DFT results

Compound & Symmetry & Case & Functional & Electron work function [eV] \\
\hline
rhombohedral AsBi2S (11-20) surface & R-3m, No. 166 & t_film = 6.0 Å & hybrid DFT (HSE06) & 4.5 \\
hexagonal AsAuSr (11-20) surface & P-6m2, No. 187 & t_film = 11.0 Å & r2SCAN+rVV10 & 3.7 \\
Al3AuRu2 & - & (110)-oriented film, roughly 11 angstroms thick, using the ordered phase's crystallographic axes, outermost aluminum atoms replaced by magnesium & DFT-PBEsol & 4.2 \\
orthorhombic Hf2O8TiW (100) surface & Imm2, No. 44 & t_film = 10.0 Å & MS1 & 4.4 \\
Al4CoCu2 & - & (100)-oriented film, around 12 Å in thickness, indices relative to the ordered structure's axes & HSEsol & 4.2 \\
cubic BaNiSn (001) surface & P2_13, No. 198 & t_film = 10.3 Å & DFT-PBEsol & 3.2 \\
CuLa2NiO6 & - & (11-20)-oriented film, t ≈ 11 Å, outermost O atoms replaced with S & DFT-PBEsol & 6.6 \\
Ca6AuZn5 & Cmmm & (100) surface, 7.7 Å film & DFT-PBEsol & 3.1 \\